Compound	Symmetry	Case	Functional	Spacing of the Mo-Mo neighbours stretched most by the load at 12.5% strain in tension [Å]	Spacing of the Mo-Mo neighbours stretched most by the load at 13.4% strain in tension [Å]	Spacing of the Mo-Mo neighbours stretched most by the load at 15% strain in tension [Å]	Spacing of the Mo-Mo neighbours stretched most by the load at 17.5% strain in tension [Å]
molybdenum (Mo)	Im-3m	periodically ordered alloy containing 1 As_Mo per 16 Mo lattice sites, neutral Mo₁₅As supercell, space group Pm-3m, uniaxial tension along [100], transverse stresses relaxed	r²SCAN	3.577	3.607	3.658	3.704